Calculated properties

Within r²SCAN, Ba2Pd4ScSn3 [P-4m2, No. 115] is found to have a CIELAB lightness L* of 76, an a* coordinate in CIELAB color space of -8, a CIELAB b* of 9 and a CIELAB chroma C* of 12.

CLa3Se2 [Fddd, No. 70] was studied in HSE06, where its calculated bandgap equals 0.00 eV.

Ir3MnZr2 [R-3m, No. 166] was studied in r²SCAN, where its EFG Vzz (Zr) equals 1.38 ×10²¹ V/m², its EFG asymmetry parameter η at the Zr site equals 0.45, its Zr quadrupolar coupling magnitude equals 5.89 MHz, its highest-frequency Zr NQR line equals 1.70 MHz, its EFG Vzz (Mn) equals -4.26 ×10²¹ V/m² and its EFG asymmetry parameter η at the Mn site equals 0.13.

KCo5S8 [C2/m] was studied in r²SCAN, where its B/G ratio equals 1.83, its longitudinal sound velocity vL equals 5.79 km s⁻¹, its vt equals 3.25 km s⁻¹, its mean sound velocity vm equals 3.62 km s⁻¹, its T_Debye equals 426 K and its minimum lattice thermal conductivity κ_min equals 1.1 W m-1 K-1.

CrFeMgO4 [Imma, No. 74] was studied in r2SCAN+U, where its energy above the ground-state hull equals 21 meV per atom and its theoretical density equals 4.39 g cm⁻³.

Ni3ZnB [Pmma] was studied in r²SCAN, where its cell volume per atom equals 9.9 Å3/atom.

GaLiRh2 [Fm-3m, No. 225] was studied in r²SCAN, where its CIELAB lightness L* equals 73, its a* coordinate in CIELAB color space equals 8, its CIELAB b* equals -2 and its CIELAB chroma C* equals 8.

C12H13CdNO6S2 [P21, No. 4] was studied in r2SCAN+rVV10, where its distance between the nearest cadmium and oxygen atoms equals 2.23 Å.

Within r²SCAN, Fe2Mn [I4/mmm, No. 139] is found to have an ε2^inter(3 eV) of 16 and an ε2^inter(5 eV) of 7.4.

NiPt3 [Pmmn, No. 59] was studied in r²SCAN, where its cell volume per atom equals 14.4 Å3/atom.

MoO8P2 [Pnma, No. 62] was studied in r²SCAN, where its effective mass of holes in the b direction equals 1.1 m_0, its a-axis hole effective mass equals 23 m_0 and its hole mass parallel to the c-axis equals 28 m_0.

Within r²SCAN, TiPdAu4 [P21/m] is found to have a ⟨q_Bader⟩(Ti) of 1.59 e, a ⟨q_Bader⟩(Pd) of -0.14 e and a ⟨q_Bader⟩(Au) of -0.36 e.